Calculated properties

According to ωB97M-V//ωB97X-D3(BJ), the gas-phase dissociative ionization e⁻ + Mg(EtCp)(NH2) → Mg(EtCp) + NH2⁺ + 2 e⁻ (remark: not checked against measurements) has a thermochemical threshold energy at 0 K of 14.79 eV.
According to PBEsol ΔSCF on HSE06 geometries, an O atom (bonded to 1 H at 0.96 Å and 3 Zr at 2.24 to 2.50 Å; bonded to the added H; 1.8 Å into the amorphous ZrO2 from the interface) at interstitial H (charge +1; 0.9 Å into the amorphous ZrO2 from the interface) in a stack of amorphous ZrO2 on amorphous SiO2 (remark: atoms' shifts narrowly missed their lab check; one small model of the interface; includes a wider rearrangement of the stack) has a core-level O 1s binding-energy shift (relative to the mean line inside the amorphous ZrO2 without the defect) of 1.90 eV, an initial-state part of the O 1s shift (relative to the mean line inside the amorphous ZrO2 without the defect) of 0.92 eV and a final-state (screening) part of the O 1s shift (relative to the mean line inside the amorphous ZrO2 without the defect) of 0.98 eV.
At the DFT-LDA level, an NbOI2-type monolayer of TaOI2 (relaxed from a polar start) (remark: not checked against measurements; it has no polar well) shows a lattice constant along the metal-oxygen chain axis of 3.842 Å, a lattice constant along the halogen-bridged axis of 7.345 Å, a thickness between its outer atomic planes of 4.56 Å and a metal dimerization (long minus short metal-metal distance across the halogen bridges) of 1.258 Å.
At the r²SCAN+rVV10 level, PH₃ adsorbed on GaN(0001) with 3/4 ML Cl (three Cl per four top Ga atoms) (coverage 0.95 per nm², reacted: its P on 1 Ga, Cl came loose from the slab, and in the surface 6 Ga-Cl bonds opened and 2 Ga-Cl bonds formed) (remark: not checked against measurements; the slab has an unscreened polarization field; other products may be lower) shows a reactive adsorption energy from the gas (negative if exothermic) of -0.59 eV.
At the r2SCAN meta-GGA level, an O atom (bonded to 2 Ga and 1 Zn; 2.68 Å from the defect) at an O vacancy holding one H (charge +1; as H on metal; the missing O was bonded to 2 Ga and 1 Zn; nearest metals Ga at 1.7 Å, Zn at 2.0 Å, Ga at 2.5 Å, Ga at 2.8 Å and Ga at 3.2 Å) in amorphous Ga-Zn oxide (Ga:Zn = 5:1) (remark: not checked against measurements; a learned potential made the glass; without the cell's charged background, about 0.2 eV higher per unit of positive charge; with the core hole its sign may differ) shows an initial-state O 1s binding-energy shift (relative to its element's mean in the defect-free film) of -0.07 eV and an initial-state O 1s binding-energy shift (relative to the same atom without the defect) of -0.02 eV.
At the LC-ωPBE-D3(BJ)/SMD//B3LYP-D4 level, the Si-H cleavage reaction between the F⁻ anion and silicon in aqueous media (cluster model: Si(SiH₃)₃-H) (microsolvated by 2 extra waters, 1 mol/L etchant, associative route) (remark: this method missed its lab check; the change with temperature is unreliable) shows a log10 of the Eyring rate per bond in s⁻¹ (80 °C, 1 mol/L of etchant) of -4.4.
At the RPBE on r²SCAN geometries level, interstitial manganese diffusion in W (Pm3̄n) (remark: the same calculation in r2SCAN missed its lab check) shows an energy of the highest saddle above the substitutional guest of 5.35 eV.
At the r2SCAN meta-GGA level, an O atom (of a hydroxyl; neighbours Ga at 2.11 Å (which has 6 O), In at 2.27 Å (6 O), In at 2.57 Å (6 O); H at 0.974 Å; 0.97 Å from the defect) at interstitial H (charge +1; as a hydroxyl; nearest metals Ga at 2.4 Å, In at 2.6 Å, In at 2.7 Å, In at 2.8 Å and In at 3.1 Å) in indium gallium oxide (amorphous, 3 In per 1 Ga) (remark: not checked against measurements; a learned potential made the glass; without the cell's charged background, about 0.2 eV higher per unit of positive charge; with the core hole its sign may differ) shows an initial-state O 1s binding-energy shift (relative to its element's mean in the defect-free film) of 0.41 eV and an initial-state O 1s binding-energy shift (relative to the same atom without the defect) of 0.80 eV.
According to rev-vdW-DF2, the dissociation of adsorbed 1,3-cyclohexadiene into adsorbed cyclo[CH₂CHCHCHCHCH] and adsorbed H on Rh(100) (chd: 1,3-cyclohexadiene) has a C-H distance in the transition state (breaking bond) of 1.44 Å, a magnitude of the transition state's imaginary frequency (rigid slab) of 814 cm-1, a net Bader charge on the adsorbate in the transition state of -0.13 e and a zero-point correction to the forward barrier of -0.12 eV.
At the DD-PBE0 on HSE06 geometries level, the Be_Si defect in zinc blende SiC (3C polytype, charge -1, spin 1/2, about C3v symmetry, nucleus: Si with 4 C at 1.88 to 1.89 Å, 4.64 Å from the atom with the most spin, mean of 3 alike) shows a net spin on the atom (in its Voronoi cell) of 0.005 electrons.
At the r²SCAN+rVV10 level, a parallel bilayer of MgCl2 on PtS2 with its upper layer shifted 7/12 of the cell's long diagonal from AbC CaB stacking (heterostructure strained to a common lattice, labels start at the bottom plane, capital letters mark anions, AbC AbC stacking sits at 1/3) (remark: not checked against measurements) shows an energy relative to AbC AbC stacking of 5.78 meV per unit cell, an interlayer spacing between the facing atomic planes of 3.191 Å and an electrostatic potential step (vacuum above minus below) of 126.2 mV.
According to r2SCAN meta-GGA, the 11 O atoms (those within 4 Å of the defect) at an O vacancy (charge +2; the missing O was bonded to 2 Ga and 1 Zn; nearest metals Ga at 2.0 Å, Ga at 2.4 Å, Zn at 2.7 Å, Ga at 3.5 Å and Ga at 3.7 Å) in gallium zinc oxide (amorphous, 1 Ga per 1 Zn) (remark: not checked against measurements; a learned potential made the glass; without the cell's charged background, about 0.2 eV higher per unit of positive charge) has a mean initial-state O 1s binding-energy shift (relative to the same atoms without the defect) of 0.10 eV.
According to PBEsol ΔSCF on r²SCAN geometries, C on O's site next to Y on Zr's site in HfZrO4 (Pc) (polar orthorhombic phase, Hf and Zr in alternate (001) planes, charge +1, on the O site with 2 Zr at 2.04 to 2.16 Å and 1 Hf at 2.13 Å, atom: Y with 7 O at 2.20 to 2.84 Å and 1 C at 2.60 Å, part of the defect) (remark: such values missed their lab check, which had only other elements) has a core-level Y 3d binding-energy shift (relative to Y on Hf's site at charge -1) of 0.73 eV.
According to DD-PBE0 on HSE06 geometries, N on O's site next to a vacancy of Al in theta-Al2O3 (C2/m) (charge +3, spin 1/2, on the Al site with 4 O at a mean 1.77 Å and the O site with 3 Al at a mean 1.83 Å, about Cs symmetry, nucleus: O with 1 N at 1.34 Å and 3 Al at 2.15 to 2.17 Å, 1.34 Å from the atom with the most spin) has an isotropic ¹⁷O hyperfine coupling a of -30.9 MHz, an axial ¹⁷O hyperfine coupling b (A∥ = a + 2b) of -26.2 MHz, a quadrupole coupling eQVzz/h of ¹⁷O of -15.2 MHz and a net spin on the atom (in its Voronoi cell) of 0.122 electrons.
According to HSE06 hybrid DFT, the P_Al defect in wurtzite AlN (P6₃mc) (total spin moment of 0 μB in the 0 charge state and 1 μB in the -1 charge state) (remark: one charge is never the lowest (negative U); from an extrapolated curve; such barriers missed their lab check, and real ones can be far lower) has a Marcus capture barrier (electron capture at charge 0) of 0.17 eV and a Marcus capture barrier (hole capture at charge -1) of 1.39 eV.
At the RPBE level, Ru substituting for W at the (114)[1-10] symmetric tilt grain boundary in C11b WSi2 (one solute atom per 0.82 nm²) (remark: not checked against measurements) shows a segregation energy from a substitutional site in bulk WSi2 (negative if bound) (most stable site) of -1.21 eV.
At the HSE06 hybrid DFT level, the Se_O defect in monoclinic Ga₂O₃ (3-fold Ga-coordinated O site, mean distance 1.91 Å, total magnetic moment 0 μB for q = +2 and 1 μB for q = +1) (remark: a lower electronic state was found; one charge is never the lowest (negative U); one vibration describes it poorly; the host also self-traps holes; from an extrapolated curve; such barriers missed their lab check, and real ones can be far lower) shows a Marcus capture barrier (hole capture at charge +1) of 0.01 eV.
According to DD-PBE0 on HSE06 geometries, F on O's site next to Zr on La's site in hexagonal La2O3 (P-3m1) (charge -1, spin 1/2, on the O site with 6 La at a mean 2.73 Å, about C1 symmetry, nucleus: La with 6 O at 2.35 to 2.93 Å and 1 F at 2.77 Å, with the most spin) (remark: the cell is far too small for this state) has a net spin on the atom (in its Voronoi cell) of 0.118 electrons.
According to rev-vdW-DF2, an adlayer of CO on Al-terminated Ni2Al3(10-11) (1.21 nm² cell) (remark: not checked against measurements; the surface itself rearranges; a forced packing, past saturation) has a mean adsorption energy per adsorbate (negative if bound) (14.1 per nm²) of -0.56 eV.
At the LAK on r²SCAN geometries level, an O atom (bonded to 1 In and 3 Zn; to 1 In and 2 Zn without the defect; 3.21 Å from the defect) at two interstitial H from a split H2 (charge 0; as one H on metal and a hydroxyl; the metals nearest to either H are Zn at 1.6 Å, Zn at 1.7 Å, In at 2.6 Å, Zn at 2.6 Å and In at 2.6 Å) in indium zinc oxide (amorphous, 2 In per 1 Zn) (remark: such values missed their lab check; a learned potential made the glass; the sign means little, as η is near 1) shows a quadrupole coupling C_Q of ¹⁷O of 1.89 MHz.
According to LAK on r²SCAN geometries, a Zn atom (bonded to 4 O; 2.93 Å from the defect) at interstitial H (charge -1; as H on metal; nearest metals Zn at 1.7 Å, In at 2.0 Å, Zn at 2.7 Å, In at 2.8 Å and Zn at 2.9 Å) in indium zinc oxide (amorphous, 1 In per 2 Zn) (remark: such values missed their lab check; a learned potential made the glass; usually not the lowest form at this charge; includes a lasting rearrangement of the glass) has a quadrupole coupling C_Q of ⁶⁷Zn of -21.0 MHz.
At the HSE06 hybrid DFT level, N on O's site near the interface of SiO2 on the polar faces of 4H-SiC (0.9 Å into the amorphous SiO2 from interface 1, the Si face, (0001), of 4H-SiC against SiO2, at a site bonded to 2 Si) (remark: one site in one model; one charge is only metastable; its rebonding leaves an atom further out short of a bond; this method missed its lab check; includes rebonding) shows a mass-weighted displacement ΔQ between the charge states (+1/0) of 9.1 amu^½ Å.
At the r²SCAN+rVV10 on rev-vdW-DF2 geometries level, an ordered monolayer of the carboxylic acid C13H26O2 (R-COOH → RCOO* + ½ H2, R = dodecyl) on bare (0001) surface of θ-TaN ending in an Ta layer (molecules packed at 3.84 per nm², 2 to a cell) (remark: this kind of calculation missed its lab check; such changes were mostly too negative; a carboxylate has bent over, and binds through its carbon too) shows a change in work function on coating of -2.57 eV.
According to G0W0 from r²SCAN + r²SCAN relaxation energies, the H_Se defect in MgZn₃Se₄ (P4̄3m) (ordered alloy) (remark: the host's gap may be too narrow; not converged with the cell's size; not checked against measurements) has a transition level above valence band (+1/-1) of 2.48 eV.